Computed values

BaGaBO4 in Pnma, no. 62 / DFT-r2SCAN / atomic volume: 12 A^3/atom